First-principles data

| compound | space group | case | functional | remark | result |
|---|---|---|---|---|---|
| free pair of neutral aluminum and scandium atoms | - | lowest-energy state found, classical scattering from the repulsive branch, as a function of c.m. collision energy | scalar-relativistic MP2 | not checked against measurements | transport cross-section σtr at E = 100 eV 3.26 Å²; transport cross-section σtr at E = 300 eV 1.75 Å²; transport cross-section σtr at E = 1000 eV 0.759 Å²; transport cross-section σtr at E = 3000 eV 0.333 Å² |
| S at the Σ7(321)[-111] symmetric tilt GB in fcc Rh | - | substitutional at Rh site, 3.7 solute atoms/nm² | r²SCAN + Landauer transport | this method missed its lab check on pure metals' clean boundaries; the solute changed the boundary's structure; may not be converged | solute-induced increase in specific grain boundary resistance 0.047 fΩ m²; Sharvin-corrected specific resistance 0.551 fΩ m²; R̄ 56.0 %; Landauer conductance per unit area 1.017 ×10¹⁵ S/m² |
| aqueous hydrolysis of the silicon–nitrogen bond by H2O in silicon nitride modeled as the Si(OH)3-N(SiH3)2 cluster | - | in neat water with 3 additional explicit waters, associative route | LC-ωPBE-D3(BJ)/SMD//B3LYP-D4 | this method missed its lab check; ωB97M-V's Si-N barriers are far below those from measured etch rates | ΔG‡ at 25 °C (maximum rise in G from the reactants or any prior minimum) 98.0 kJ/mol; log10 of the pseudo-first-order Eyring rate constant per bond in s⁻¹ at 25 °C in pure water -4.4 |
| Si-terminated NiSi2(111) surface with one Si atom at 1.4 Å depth replaced by I | - | - | r²SCAN+rVV10 on rescaled rev-vdW-DF2 geometries | the same calculation in rev-vdW-DF2 missed its lab check on pure metals; metastable, as the impurity lies over 1 eV lower away from the site | substitution energy of I for Si (I referenced to gas-phase HI minus ½ H2, Si to solid Si) 4.62 eV; energy change on moving the impurity to this site from an equivalent site 4.6 Å below the surface -0.13 eV |
| Pca2₁ ZrO2 | - | (011)-oriented film, +2% biaxial strain | r²SCAN+rVV10 | not checked against measurements | mean static k value at fixed strain 27.4; film k value (static, out-of-plane, fixed strain) 28.8; tr(ε∞)/3 5.05; long-axis (a) static dielectric constant, strain-clamped 22.6; ε22(0), electronic plus ionic, at fixed strain 29.1; low-frequency dielectric constant along [001], the polar axis, at constant strain 30.3 |
| rutile cell of 8 TiO2 formula units in which 1 Sc and 1 P occupy Ti sites | - | most stable of the configurations tested, unstressed, monoclinic Cm, axes as in ideal rutile with a ≤ b | DFT (LDA) | not checked against measurements; undoped rutile TiO2 comes out much too soft; includes local shifts around the defects | mean polar displacement Δ_Ti along a 0.020 Å; average polar displacement of Ti along b 0.020 Å; c component of the average Ti polar displacement 0.030 Å |
| amorphous SiO2 after drying, with 1.4 free OH/nm² and exposed, strained Si centers | - | surface Si atom (bonded to 3 O, and to F of the adsorbate; 1.7 Å below the adsorbate-free surface's top heavy atom) beside reacted NF3 (split into FNO (with O from the slab, with no bond to the surface) and 2 × F (on Si)), coverage 0.69 × 10¹⁴ cm⁻² | r²SCAN ΔSCF on r²SCAN+rVV10 geometries | its lab check passed, but had no case like this; one small patch, and a learned potential made the glass; the surface is metastable, as it has a lower form; other products may be lower | silicon 2p3/2 ionisation energy referred to the adsorbate-free surface's vacuum level after calibration against a single measured line 109.48 eV; XPS chemical shift of Si 2p3/2 from the substrate component 0.67 eV; initial-state contribution to the Si 2p3/2 core-level shift relative to the substrate peak 0.42 eV; final-state contribution to the Si 2p3/2 core-level shift relative to the substrate peak 0.25 eV |
| acidic Hf–N hydrolysis of Hf(OH)3-NH2 (oxidized Hf nitride surface cluster) with H3O⁺(aq) | - | hydrolysis reaction, 3 additional explicit waters, etchant concentration 1 mol/L | ωB97M-V/SMD//B3LYP-D4 | this method missed its lab check; the change with temperature is unreliable; the metal has fewer neighbors than in many solids, so may react far more easily than its film; the metal may hold too few waters; ωB97M-V's barriers on metals are below measured ones | ΔG‡ at 80 °C (maximum rise in G from the reactants or any prior minimum) 52.4 kJ/mol; log10 of the Eyring rate constant per bond (s⁻¹) at 80 °C and 1 M etchant 5.1; ΔG‡ at 160 °C (maximum rise in G from the reactants or any prior minimum) 52.6 kJ/mol; log10 of the Eyring rate constant per bond (s⁻¹) at 160 °C and 1 M etchant 6.6 |
| Al3Nb | I4/mmm | Cu on Nb's site, D022 structure | DFT-PBEsol | not checked against measurements | formation energy above that of the most favorable Cu site, at the Al-rich extreme where the formation energy of a native defect falls to zero 0.00 eV; formation energy above that of the most favorable Cu site, at the Nb-rich extreme where the formation energy of a native defect falls to zero 2.97 eV; ΔEf relative to the most stable Cu site (midpoint chemical potentials) 0.93 eV |
| single Ga atom on suspended single-layer 1T-PtS2 with one V_S in the top face | - | - | RPBE on r²SCAN+rVV10 geometries | the same calculation in r2SCAN+rVV10 missed its lab check; may not be converged | transition-state energy for penetration relative to the free atom -0.32 eV; energy at the top of the pass-through path measured from the adatom state on the pristine monolayer 0.94 eV |
| adsorbate-free Ru(0001) | - | O atom (in C8H10O2Ru; bonded to C, and to Ru of the surface; one of 2 alike) of the adsorbed product of the step Ru(dmbd)(CO)3 → Ru(dmbd)(CO)2* + CO* (dmbd = 2,3-dimethylbutadiene), coverage 0.99 × 10¹⁴ cm⁻² | r²SCAN+rVV10 | the product may have lower forms | O–C bond length 1.24 Å; r(O_ads–Ru_surf) 2.20 Å; height above the topmost non-hydrogen atom of the adsorbate-free surface 2.2 Å |
| amorphous indium zinc oxide with an atomic In:Zn ratio of 5:1 | - | In atom (bonded to 6 O; 2.81 Å from the defect) at interstitial H (charge -1; as a hydroxyl; nearest metals In at 2.7 Å, In at 2.8 Å, In at 2.8 Å, In at 2.8 Å and In at 2.9 Å) | HSE06 on r²SCAN geometries | such values missed their lab check, which had only other elements; a learned potential made the glass; metals trap two of the electrons, and in HSE06 such forms are almost never as stable as charge +1; includes a lasting rearrangement of the glass | ¹¹⁵In C_Q 146 MHz |